Calculated properties

Task: estimate the GGA-PBEsol result for Ge1 Pb1 Se4 Zn1 [I-4] (same cell size and shape as PbZnSiSe₄).
Answer: hole mass (harmonic mean over directions) 0.853 m_e

Q: What does r2SCAN meta-GGA give for lead magnesium sulfide (PbMg₃S₄) [R3m] (under 3 GPa) (remark: doubtful)?
A: The hole mass (harmonic mean over directions) is 2.081 m_e.

Task: estimate the r2SCAN meta-GGA result for SrHfSe3 [P4mm] (remark: doubtful).
Answer: hole mass (harmonic mean over directions) 0.633 m_e

Task: estimate the GGA-PBEsol result for a nanosheet of Mo1 S1 Se1 (+2% in-plane biaxial strain).
Answer: hole mass (harmonic mean over directions) 3.110 m_e, energy relative to the unstrained cell 10.80 meV/atom and mean in-plane stress, positive in tension 2.948 N/m

Q: What does GGA-PBEsol give for BiNbO4 [Cmmm]?
A: The hole mass (harmonic mean over directions) is 0.355 m_e.

Q: What does GGA-PBE give for SrAl2TiO6 [R32]?
A: The hole mass (harmonic mean over directions) is 1.389 m_e.

Q: What does GGA-PBE give for indium aluminum antimonide (InAl₅Sb₆) [P31m] (+2.4% equibiaxial strain in (10-10), other strain components zero)?
A: The hole mass (harmonic mean over directions) is 0.109 m_e, the energy relative to the unstrained cell is 12.19 meV/atom and the mean in-plane stress, positive in tension is 2.487 GPa.

Task: estimate the r2SCAN meta-GGA result for BaPbSr2Hf4O12 [I4/mmm] (+1% biaxial strain in the (001) plane, other dimensions held) (remark: doubtful).
Answer: hole mass (harmonic mean over directions) 1.423 m_e

Task: estimate the GGA-PBE result for Be3 S4 Se2 Zn3 [Cm].
Answer: hole mass (harmonic mean over directions) 0.429 m_e

Q: What does GGA-PBEsol give for As2 B5 P3 [R3m] ((0001) plane strained biaxially by +2%)?
A: The hole mass (harmonic mean over directions) is 0.267 m_e, the energy relative to the unstrained cell is 12.11 meV/atom and the mean in-plane stress, positive in tension is 7.639 GPa.

Q: What does GGA-PBE give for Ba4 Na1 O1 Sb3 [I4/mcm]?
A: The hole mass (harmonic mean over directions) is 0.704 m_e.

Q: What does r2SCAN meta-GGA give for Rb₃Bi intermetallic [Fm-3m] (under 2 GPa)?
A: The hole mass (harmonic mean over directions) is 0.824 m_e.